| Compound | Space group | System | Method | Result |
|---|---|---|---|---|
| NbFeSb | F-43m | - | DFT (PBEsol) | lowest optical phonon frequency at Γ (imaginary shown as negative) 211.4 cm^-1 |
| Ni3Au2Cd3 | Pmmm | +1.6% biaxial strain in the (001) plane | DFT (PBE) | lowest optical phonon frequency at Γ (imaginary shown as negative) 55.06 cm^-1 |
| CoNiCu2 | R-3m | - | MACE-MPA-0 (machine-learned potential) | lowest optical phonon frequency at Γ (imaginary shown as negative) 87.04 cm^-1 |
| GeSi5 | I-4m2 | -1% biaxial strain in the (110) plane | PET-MAD-S 1.6 (machine-learned potential) | lowest optical phonon frequency at Γ (imaginary shown as negative) 121.1 cm^-1 |
| cubic WO3 | - | +2% biaxial strain in the (110) plane | CHGNet 0.3.0 (machine-learned potential) | lowest optical phonon frequency at Γ (imaginary shown as negative) -212.2 cm^-1 |
| LiYZr2O6 | Amm2 | - | DFT (PBE) | lowest optical phonon frequency at Γ (imaginary shown as negative) -183.5 cm^-1 |
| Mg5ZnO6 | Cmmm | at 2.5 GPa | DFT (PBEsol) | lowest optical phonon frequency at Γ (imaginary shown as negative) 173.2 cm^-1; ε_∞ (isotropic average) 3.478; long-wavelength index of refraction (isotropic average) 1.865 |
| CuZrTeO6 | P42nm | - | SevenNet-0+D3(BJ) (machine-learned potential) | lowest optical phonon frequency at Γ (imaginary shown as negative) 47.99 cm^-1 |
| Sn7Ge3C2 | P3m1 | - | MACE-MPA-0 (machine-learned potential) | lowest optical phonon frequency at Γ (imaginary shown as negative) -211.6 cm^-1 |
| NaAsSe2 | R-3m | - | PET-OMat-S (machine-learned potential) | lowest optical phonon frequency at Γ (imaginary shown as negative) 61.61 cm^-1 |
| VS2 | - | two-dimensional crystal | SevenNet-l3i5+D3(BJ) (machine-learned potential) | lowest optical phonon frequency at Γ (imaginary shown as negative) 193.4 cm^-1 |
| zinc-blende GaN | - | +2.4% biaxial strain in the (110) plane, other dimensions held | PET-OMat-S (machine-learned potential) | lowest optical phonon frequency at Γ (imaginary shown as negative) 465.2 cm^-1 |